Relaxed structures from a DFT study of C on Al's site in Al7BN8 (Cm)

They can include metastable forms and reference structures, such as a clean host or a free molecule. Learned potentials proposed many of the starting structures, and made any amorphous part.

A periodic cell (Al41B6CN48, charge -3), relaxed in DD-RSH-CAM with forces of up to 0.16 eV/Å left:
96
Lattice="9.7657 0 0.0055 4.8829 -9.1373 0.0027 -0.0177 0 -10.5579" pbc="T T T"
Al 4.852 -3.054 -10.553
Al 9.883 -9.127 -10.53
Al 4.985 -6.133 -10.501
Al 9.88 -3.082 -10.543
N 10.588 -7.602 -9.74
Al 12.566 -7.598 -9.653
N 5.497 -4.564 -9.655
Al 7.377 -4.583 -9.722
Al 12.209 -4.618 -9.655
Al 7.348 -1.557 -9.684
Al 2.494 -1.449 -9.652
N 4.986 -7.691 -9.596
N 10.318 -4.642 -9.645
N 5.486 -1.569 -9.63
N 10.37 -1.543 -9.63
Al 10.187 -7.599 -7.956
C 8.279 -7.312 -7.973
Al 4.928 -4.564 -7.889
Al 9.785 -4.606 -7.87
Al 9.766 -1.626 -7.876
Al 4.925 -1.497 -7.864
Al 5.249 -7.683 -7.813
N 3.033 -4.703 -7.823
N 7.874 -4.269 -7.83
N 7.883 -1.601 -7.849
N 2.996 -1.465 -7.767
N 12.754 -7.461 -7.699
N 7.277 -8.008 -7.577
B 7.323 -2.972 -7.065
Al 12.294 -9.126 -6.959
N 10.648 -6.061 -6.992
B 12.244 -6.119 -6.98
N 5.524 -6.027 -6.989
Al 7.35 -5.883 -7.04
Al 2.469 -3.107 -6.99
N 10.398 -3.11 -7.004
N 5.66 -3.023 -7.032
N 5.563 -0.023 -6.983
N 0.68 -0.233 -6.906
B 2.295 -0.238 -6.926
N 7.836 -2.986 -5.518
N 12.767 -6.106 -5.367
Al 4.88 -6.101 -5.284
N 8.001 -6.062 -5.288
Al 9.889 -6.097 -5.282
N 3.12 -3.07 -5.266
Al 4.994 -3.055 -5.273
Al 9.736 -3.078 -5.284
N 2.941 -0.072 -5.345
Al 4.848 -0.021 -5.297
Al 0.06 -0.061 -5.2
N 7.97 -0.009 -5.21
N 10.331 -7.651 -4.364
N 5.481 -7.617 -4.367
Al 7.356 -7.581 -4.389
Al 12.23 -7.645 -4.35
Al 2.523 -4.561 -4.369
N 5.502 -4.6 -4.361
N 10.437 -4.567 -4.407
Al 7.39 -4.507 -4.449
N 5.472 -1.519 -4.355
Al 7.352 -1.513 -4.355
Al 2.466 -1.609 -4.334
N 10.345 -1.603 -4.318
N 8.095 -4.168 -2.85
Al 4.93 -7.673 -2.58
Al 9.821 -7.606 -2.569
Al 5.011 -4.59 -2.563
Al 9.849 -4.518 -2.64
Al 9.808 -1.555 -2.553
Al 4.94 -1.543 -2.565
N 12.796 -7.708 -2.529
N 7.883 -7.528 -2.5
N 3.077 -4.458 -2.536
N 3.035 -1.703 -2.531
N 7.894 -1.302 -2.521
N 10.405 -6.066 -1.774
N 5.701 -0.002 -1.763
N 5.722 -6.183 -1.71
Al 12.245 -6.076 -1.711
N 5.552 -3.055 -1.709
N 10.64 -3.054 -1.718
B 2.475 -3.046 -1.699
Al 7.401 -2.96 -1.74
N 0.666 -0.039 -1.73
B 7.332 -0.021 -1.722
Al 2.514 -0.066 -1.644
B 7.241 -6.465 -1.494
N 7.893 -5.989 -0.321
N 7.868 -0.07 -0.201
N 2.978 -3.074 -0.11
Al 9.739 -6.173 -0.029
N 12.899 -6.024 -0.027
N 8.024 -3.04 -0.006
N 3.224 -0.118 -0.032
Al 9.765 -0.049 -0.001

A periodic cell (Al41B6CN48, charge -4, net moment 1 μB), relaxed in DD-RSH-CAM with forces of up to 0.15 eV/Å left:
96
Lattice="9.7657 0 0.0055 4.8829 -9.1373 0.0027 -0.0177 0 -10.5579" pbc="T T T"
Al 9.694 -6.203 -10.551
N 8.001 -3.056 -10.551
Al 9.893 -9.127 -10.522
Al 4.979 -6.131 -10.506
Al 4.851 -3.059 -10.545
Al 9.875 -3.09 -10.533
N 10.626 -7.615 -9.748
N 5.503 -4.571 -9.655
Al 7.387 -4.619 -9.691
Al 7.35 -1.565 -9.675
N 4.941 -7.693 -9.611
Al 12.578 -7.593 -9.641
N 10.309 -4.649 -9.635
Al 12.203 -4.62 -9.646
N 5.49 -1.575 -9.627
N 10.373 -1.546 -9.628
Al 2.498 -1.436 -9.642
C 8.31 -7.226 -8.059
Al 10.157 -7.572 -7.957
Al 5.389 -7.698 -7.858
Al 4.943 -4.572 -7.885
Al 9.765 -4.623 -7.857
Al 9.765 -1.623 -7.87
Al 4.923 -1.491 -7.861
N 3.048 -4.689 -7.828
N 7.864 -4.26 -7.8
N 7.883 -1.591 -7.844
N 3.005 -1.469 -7.773
N 7.248 -8.013 -7.654
N 12.719 -7.446 -7.698
B 7.324 -2.976 -7.056
Al 12.289 -9.104 -6.966
B 12.242 -6.122 -6.987
N 5.539 -6.033 -6.992
N 10.676 -6.041 -6.981
Al 7.387 -5.937 -7.025
Al 2.47 -3.102 -6.995
N 10.396 -3.112 -7.004
N 5.659 -3.019 -7.028
B 2.292 -0.177 -6.97
N 5.556 -0.017 -6.982
N 0.681 -0.234 -6.902
N 7.837 -2.979 -5.507
N 12.779 -6.104 -5.354
Al 4.887 -6.107 -5.298
Al 9.879 -6.102 -5.292
N 3.116 -3.069 -5.265
Al 4.99 -3.052 -5.274
Al 9.737 -3.081 -5.282
N 2.954 -0.064 -5.316
Al 4.844 -0.012 -5.296
N 7.994 -6.056 -5.248
Al 0.06 -0.057 -5.206
N 7.968 -0.005 -5.209
N 5.48 -7.619 -4.365
Al 7.357 -7.586 -4.391
N 10.34 -7.646 -4.36
Al 2.521 -4.564 -4.368
N 5.496 -4.597 -4.362
N 10.435 -4.572 -4.401
Al 7.384 -4.501 -4.444
N 5.472 -1.519 -4.352
Al 7.35 -1.51 -4.354
Al 12.233 -7.638 -4.349
Al 2.467 -1.602 -4.339
N 10.343 -1.602 -4.317
N 8.098 -4.15 -2.851
Al 4.925 -7.678 -2.583
Al 9.818 -7.607 -2.568
Al 5.002 -4.59 -2.567
Al 9.845 -4.526 -2.633
Al 9.805 -1.563 -2.553
Al 4.936 -1.545 -2.563
N 12.794 -7.708 -2.525
N 7.878 -7.536 -2.504
N 3.071 -4.46 -2.533
N 3.032 -1.712 -2.533
N 7.891 -1.306 -2.517
N 10.391 -6.072 -1.757
N 5.702 -0.007 -1.763
N 5.708 -6.184 -1.721
Al 12.231 -6.079 -1.705
N 5.546 -3.059 -1.704
N 10.636 -3.058 -1.711
B 2.471 -3.047 -1.693
Al 7.397 -2.964 -1.728
Al 2.514 -0.07 -1.651
N 0.665 -0.045 -1.732
B 7.33 -0.03 -1.716
B 7.234 -6.466 -1.509
N 7.882 -5.977 -0.358
N 7.87 -0.086 -0.205
N 2.974 -3.076 -0.108
N 3.237 -0.131 -0.051
N 12.897 -6.013 -0.031
Al 9.757 -0.06 -0.005

A periodic cell (Al41B6CN48, charge -5), relaxed in DD-RSH-CAM with forces of up to 0.16 eV/Å left:
96
Lattice="9.7657 0 0.0055 4.8829 -9.1373 0.0027 -0.0177 0 -10.5579" pbc="T T T"
Al 9.928 -9.135 -10.526
Al 4.976 -6.11 -10.527
Al 4.869 -3.071 -10.529
N 7.993 -3.077 -10.521
Al 9.857 -3.12 -10.532
Al 9.581 -6.273 -10.41
N 4.914 -7.684 -9.66
N 10.674 -7.659 -9.711
Al 7.35 -1.575 -9.672
N 10.37 -1.557 -9.66
Al 2.501 -1.461 -9.734
Al 12.597 -7.593 -9.642
Al 7.406 -4.693 -9.619
N 10.302 -4.656 -9.606
N 5.511 -4.577 -9.633
Al 12.191 -4.622 -9.628
N 5.495 -1.578 -9.618
C 8.28 -6.965 -8.299
Al 10.06 -7.506 -7.959
N 7.237 -7.962 -7.945
Al 5.339 -7.627 -7.903
Al 4.96 -4.542 -7.867
Al 9.737 -1.619 -7.904
N 2.984 -1.43 -7.866
Al 4.921 -1.436 -7.859
N 3.065 -4.643 -7.816
Al 9.76 -4.611 -7.834
N 7.863 -1.546 -7.837
N 12.799 -7.408 -7.684
N 7.868 -4.197 -7.749
B 2.175 -0.129 -7.536
N 10.386 -9.081 -6.955
Al 12.267 -9.047 -6.963
B 12.269 -6.103 -6.973
N 5.573 -6.008 -6.978
N 10.71 -6.025 -6.967
Al 7.429 -5.914 -7.006
N 10.397 -3.078 -7.001
Al 2.468 -3.049 -6.997
N 5.646 -2.969 -7.018
B 7.336 -2.938 -7.038
N 0.7 -0.192 -7.025
N 7.853 -2.947 -5.501
N 12.812 -6.068 -5.352
Al 4.916 -6.08 -5.291
Al 9.909 -6.088 -5.273
Al 9.752 -3.063 -5.271
N 3.13 -3.022 -5.267
Al 5.005 -3.011 -5.262
Al 0.147 -0.032 -5.267
Al 9.752 -9.109 -5.199
N 12.904 -9.119 -5.225
N 8.017 -6.038 -5.22
N 7.982 -9.133 -4.872
N 5.494 -7.595 -4.374
N 5.51 -4.565 -4.361
N 10.455 -4.551 -4.389
Al 2.537 -4.534 -4.37
Al 7.399 -4.473 -4.442
N 10.421 -7.594 -4.327
Al 12.288 -7.613 -4.343
Al 7.382 -7.544 -4.298
Al 2.497 -1.571 -4.279
N 10.363 -1.578 -4.333
N 5.537 -1.511 -4.332
Al 7.399 -1.485 -4.346
N 8.132 -4.102 -2.865
Al 4.931 -7.672 -2.592
Al 4.994 -4.578 -2.57
Al 9.858 -4.54 -2.607
Al 9.818 -1.567 -2.562
Al 4.944 -1.543 -2.56
N 12.81 -7.703 -2.511
Al 9.826 -7.582 -2.55
N 7.873 -7.48 -2.458
N 3.071 -4.473 -2.531
N 3.036 -1.765 -2.483
N 7.91 -1.301 -2.504
N 0.682 -0.042 -1.751
N 5.714 -0.003 -1.765
N 5.684 -6.166 -1.745
N 10.374 -6.073 -1.69
Al 12.21 -6.081 -1.682
B 2.486 -3.053 -1.683
N 5.555 -3.058 -1.692
N 10.641 -3.062 -1.702
Al 7.406 -2.97 -1.705
Al 2.533 -0.051 -1.687
B 7.344 -0.035 -1.716
B 7.218 -6.444 -1.517
N 7.844 -5.912 -0.412
N 7.875 -0.105 -0.213
N 2.984 -3.095 -0.106
N 3.271 -0.133 -0.089
N 12.895 -5.999 -0.019
Al 9.757 -0.066 -0.032
